DFT results

bare amorphous InGaZnO4, etch step Br2(g) → Br (on 1 In and 1 Zn) + Br (on 1 O) (Br2 breaking its Br-Br bond), 1.16 nm² cell by r2SCAN+rVV10 (remark: one patch of a glass that a learned potential made) → zero-point correction to the activation barrier (from an intermediate) -0.01 eV, zero-point correction to the transition-state energy (relative to the separated reactants) 0.02 eV, zero-point correction to the adsorption energy before reaction 0.02 eV, zero-point correction to the reaction energy (from the separated reactants to the product) 0.02 eV
alpha-tin monoxide (P4/nmm, #129), Y-on-Sn substitution by DD-RSH-CAM + a hydrogenic model with r2SCAN's band mass (remark: an unsure finite-size correction; the host's gap may be too wide; this method missed its lab check) → transition level above valence band (+1/0) 0.49 eV, transition level below conduction band (+1/0) 0.01 eV
LaAlO3 glass, reaction La-O + HF → La-F + H-O of one molecule with one La-O bond, minimum over the sampled bonds of this type by rev-vdW-DF2 on r2SCAN+rVV10 geometries (remark: the same calculation in r2SCAN+rVV10 missed its lab check on reaction energies; a learned potential made the glass; the search is unsure in glasses with a metal; the attacked bond doesn't fully break) → reaction energy (from the free gas and the empty glass, negative if favourable) -2.29 eV
bond-breaking attack by aqueous OH⁻, with N(CH3)4⁺ present, on the Si–C bond of the low-k SiOCH model cluster Si(OSiH3)3–CH3, 3 more waters included explicitly, 1 mol dm⁻³ etchant with its components already associated, proceeds associatively by ωB97M-V/C-PCM//B3LYP-D4 (remark: this method missed its lab check) → Gibbs energy of the reactant complex relative to the separated reactants (25 °C) 37.6 kJ/mol, Gibbs energy of the first transition state relative to the separated reactants (Si-O forms, 25 °C) 44.8 kJ/mol, Gibbs energy of the intermediate relative to the separated reactants (adduct, 25 °C) 8.7 kJ/mol, Gibbs energy of the second transition state relative to the separated reactants (Si-C breaks and H transfer, 25 °C) 117.8 kJ/mol, Gibbs energy of the product complex relative to the separated reactants (25 °C) -114.4 kJ/mol
2H-WS2 (P63/mmc), interstitial Fe by r2SCAN+rVV10 (remark: a lower state may be missing) → local moment on the Fe atom (charge -1, in its PAW sphere) 1.03 μB
amorphous phase of In-Ga-Zn-O with 2:1:1 cation stoichiometry, In atom (neighbours O at 2.00, 2.03, 2.09 and 2.12 Å; nearest metal In at 3.16 Å; 2.61 Å from the defect) at an O vacancy (charge +2; the missing O was bonded to 3 In and 1 Zn; nearest metals In at 2.4 Å, Zn at 2.5 Å, In at 2.6 Å, In at 2.6 Å and In at 3.4 Å) by HSE06 ΔSCF on r2SCAN geometries (remark: not checked against measurements; a learned potential made the glass; without the cell's charged background, about 0.2 eV higher per unit of positive charge) → core-level In 3d binding-energy shift (relative to its element's mean in the defect-free film) 0.81 eV
Ru(0001) with one hcp-bound O atom per four top-layer Ru atoms (2×2 periodicity), Cl atom (in Cl3OW; bonded to W, and to Ru of the surface; one of 2 alike) of reacted WOCl4 (split into Cl3OW (on O and Ru) and Cl (on Ru)), surface coverage 0.99 nm⁻² by r2SCAN ΔSCF on r2SCAN+rVV10 geometries (remark: its lab check passed, but had no case like this; other products may be lower) → core-level Cl 2p3/2 binding energy (from the Fermi level, calibrated to one measured line) 198.52 eV
rutile magnesium fluoride, Cl-on-F substitution by r2SCAN with HSE06 band edges (remark: an unsure finite-size correction; the carriers may be the host's own; a charge may not be stable; the host's gap may be too narrow) → transition level above valence band (+2/+1) 0.60 eV, transition level below conduction band (+2/+1) 8.87 eV
borophosphosilicate glass with three B and two P to 14 Si (modelled as Si28B6P4O75), reaction Si-O + H2 → Si-H + H-O of one molecule with one Si-O bond, at one 1.6 Å bond picked for a low transition state, with the attacked Si bonded to 4 O, and the leaving O to 2 Si at an angle of 149° to the bond by PBE0-D3(BJ) on r2SCAN+rVV10 geometries (remark: not checked against measurements; the glass is a bond-switching model) → energy of the molecule beside the bond before it reacts (relative to the free gas and the empty glass) 0.11 eV
neutral Rh atom interacting with a neutral W atom in vacuum, energies in the center-of-mass system, collision at zero impact parameter, lowest state found by scalar-relativistic Hartree-Fock (remark: not checked against measurements; lacks spin-orbit coupling, which matters here) → distance of closest approach (at 10 eV) 1.647 Å, distance of closest approach (at 30 eV) 1.414 Å, distance of closest approach (at 100 eV) 1.169 Å
NO surface species on ScSi(010) with Sc and Si in the topmost layer (axis lengths c < a < b) by rev-vdW-DF2 (remark: this method missed its lab check on binding energies) → harmonic free energy of adsorption at 10 Pa (200 °C) -2.27 eV, harmonic free energy of adsorption at 10 Pa (300 °C) -2.03 eV, harmonic free energy of adsorption at 10 Pa (400 °C) -1.78 eV
perovskite BaTiO3, (001) film clamped to the lattice of SrVO3, space group P4mm, pseudocubic axes a ≤ b, single domain at 0 K and fixed strain by r2SCAN+rVV10 with PBEsol's Born charges and ε∞ (remark: this method missed its lab check; the cell is polar, so this may be a frozen ferroelectric's response) → permittivity between fields of ±1 MV/cm (normal to the film) 16.5, polarization induced by 1 MV/cm (normal to the film, in the stiffer sense) 1.37 μC/cm², energy density stored at 1 MV/cm (normal to the film, in the stiffer sense) 0.68 J/cm³
HfO2 (polar orthorhombic Pca2₁) doped with Pb on 3.12% of the cation sublattice and charge-balanced by vacancies on 1.56% of O sites, σ = 0, single SQS configuration, Hf31PbO63 by DFT (PBEsol) (remark: not checked against measurements) → mean optical permittivity 5.22
a C dangling bond (backed by three Si) near the interface of SiO2 on the polar faces of 4H-SiC, 0.8 Å into the 4H-SiC from interface 2, the C face, (000-1), of 4H-SiC against SiO2, total charge 0, reaction: C• + H2O → C-OH + H by r2SCAN+rVV10 (remark: one path at one site in one model; not checked against measurements) → energy of the initial state relative to the neutral dangling bond alone and H2O in the gas 0.07 eV, energy of the transition state relative to the neutral dangling bond alone and H2O in the gas 2.39 eV, energy of the final state relative to the neutral dangling bond alone and H2O in the gas 1.69 eV
elementary step SiCl2CH2CHCH2* → SiClCH2CHCH2* + Cl* on the Si-terminated (011) surface of PtSi (axes b < a < c) by r2SCAN+rVV10//rev-vdW-DF2 (remark: not checked against measurements) → reaction energy (each species adsorbed separately) -0.59 eV
NaCl-type MgO with 4 Be substituted for Mg per 16 formula units, (001)-oriented film, 0% biaxial epitaxial strain, one SQS supercell, P1 symmetry, a_pc ≤ b_pc by r2SCAN+rVV10 (remark: this method missed its lab check; r2SCAN+rVV10 missed a lab check of how strain shifts anatase's soft mode) → soft-mode frequency along a 393 cm-1, soft-mode frequency along b 393 cm-1, soft-mode frequency along c 400 cm-1, soft-mode share of the ionic permittivity along a 0.14, soft-mode share of the ionic permittivity along b 0.09, soft-mode share of the ionic permittivity along c 0.07
the first transition state in the aqueous cleavage of the Ge-O bond of Ge(OH)2F-OGe(OH)3 (a cluster model of GeO2) by HF2⁻, 3 further explicit waters, etchant at 1 mol/L, associative path; at this point: Ge-F forms and H transfer by ωB97M-V/SMD//B3LYP-D4 → Ge-O Wiberg bond order (bond to the leaving group) 0.75, intrinsic atomic orbital charge on the central Ge 1.80 e, intrinsic atomic orbital charge on the leaving O -0.93 e, Ge-F Wiberg bond order (forming bond) 0.14
amorphous SiO2 with 4.1 OH per nm², reaction O-[C4H12NSi]* + Hf(OtBu)4 → O-Hf(OtBu)3* + [C4H12NSi]OtBu (Hf(OtBu)4 = tetrakis(tert-butoxo)hafnium) at a full inhibitor layer of bis(dimethylamino)dimethylsilane (bound by SiMe2(NMe2)2 + H* → SiC4H12N* + C2H7N; 2.1 per nm²), 1.45 nm² cell, gas at 10 Pa by transition-state theory on optB88-vdW//r2SCAN+rVV10 (remark: not checked against measurements; crowded by its periodic images; one patch of a glass that a learned potential made; the slab has a lower form; with estimated vibrations) → log10 of the rate constant of the reaction from the adsorbed state in s⁻¹ (250 °C) -18.9
scission of chemisorbed CH3CH(CH3)CH3 into adsorbed CH3C(CH3)CH3 and adsorbed H on CsCl-type RuSi(110) with Ru/Si termination by harmonic transition-state theory on RPBE//rev-vdW-DF2 → log10 of the backward rate constant in s⁻¹ (300 °C, per site at unit coverages) 6.5, log10 of the reaction probability per collision from the gas (300 °C) -19.3
hexagonal cadmium sulfide, H-on-S substitution by r2SCAN+rVV10 with HSE06 band edges (remark: this method missed its lab check) → transition level above valence band (+1/-1) 2.01 eV, transition level below conduction band (+1/-1) 0.22 eV
wurtzite AlN with Sc on 12.5% of the cation sites, stress-free, one quasi-random Al42Sc6N48 cell, uniform polarization reversal through the layered hexagonal structure by HSE06 on r2SCAN+rVV10 geometries (remark: not checked against measurements) → switching barrier 162.1 meV per formula unit
aqueous reaction with reactants HF and SiCl2(OH)2 and products HCl and SiFCl(OH)2, purely implicit solvation in pure water, undissociated molecules at 1 M by ωB97M-V/SMD//B3LYP-D4 (remark: checked against only a few measurements; the continuum hydrates HF too weakly) → Gibbs energy of reaction at 25 °C -44.6 kJ/mol, electronic energy of reaction -39.8 kJ/mol
fcc Cu(111) under a thin melt-quenched Al2O3 layer, layer of 51 atoms per nm², mean of 2 samples, 89 Å² surface cell by LAK + Boltzmann transport (remark: the same calculation in r2SCAN missed its lab check; a learned potential made the layer) → diffuseness 1 - p of electron scattering (share of drift momentum lost, 0 if specular) 0.662, added resistivity times thickness per surface of a thick film 7.77 μΩ cm nm
dissociative ionization of gas-phase CBrI3 by electron impact to give CBrI2⁺ + I + 2e⁻ by r2SCAN-D4//ωB97X-D3(BJ) → thermochemical threshold energy at 0 K 8.90 eV